First-principles data

Crystal	System	Method	Remark	Result
an O vacancy in amorphous Sn-Zn oxide (Sn:Zn = 2:1)	12 sampled sites that can trap electrons, Fermi level at the conduction band minimum	HSE	a learned potential made the glass; not checked against measurements	fraction of sites with thermodynamically stable charge state +2 92 %; fraction of sites with thermodynamically stable charge state 0 8 %
vacant O site in amorphous In–Ga–Zn oxide (In:Ga:Zn = 10:1:1)	25 sampled sites that can trap electrons, Fermi level at the conduction band minimum	DD-PBE0	a learned potential made the glass; not checked against measurements	fraction of sites with thermodynamically stable charge state +2 80 %; fraction of sites with thermodynamically stable charge state 0 20 %
oxygen vacancy point defect in non-crystalline InGaZnO₄	64 sampled sites that can trap electrons, Fermi level at the conduction band minimum	DD-PBE0	a learned potential made the glass; not checked against measurements	fraction of sites with thermodynamically stable charge state +2 27 %